DFT results

Calculations on orthorhombic Eu3GaO6 (No. 36) with r²SCAN yield a magnetic moment per atom of 1.80 μB per atom.